Calculations on tetragonal GaPt$_{4}$Ni$_{4}$ [I4/mmm, no. 139] with DFT-r2SCAN yield a site-resolved magnetic moment (Ni) of 0.79 Bohr magnetons and a site-resolved magnetic moment (Pt) of 0.21 Bohr magnetons.
With r2SCAN+U, we obtain for Tl$_{2}$Fe(SO$_{4}$)$_{2}$·6H$_{2}$O Tutton salt a site-resolved magnetic moment (Fe) of 3.48 Bohr magnetons.